DFT results

We ran r2SCAN+rVV10 on Y2MgSe4 spinel and found that its net spin moment is 0.00 μB per atom. When HgC3N2H6Cl2 (Fddd) is calculated with r2SCAN+rVV10, the net spin moment is 0.00 μB per atom. When Ag40Au15Al (P1, no. 1) is calculated with DFT (PBEsol), the net spin moment is 0.00 μB per atom. When Ni3Pt4Zn (I4/mmm, no. 139) is calculated with DFT (r2SCAN), the net spin moment is 0.47 μB per atom. We ran DFT (r2SCAN) on TbIrSn (P-62m, no. 189) (remark: 4f moments left out) and found that its net spin moment is 0.00 μB per atom. We ran DFT (r2SCAN) on Zr3TiC4 (R-3m, no. 166) and found that its net spin moment is 0.00 μB per atom. We ran DFT (r2SCAN) on MoGa2 (Fddd, no. 70) and found that its net spin moment is 0.00 μB per atom. We ran DFT (r2SCAN) on La4N3F (R-3m) and found that its net spin moment is 0.00 μB per atom.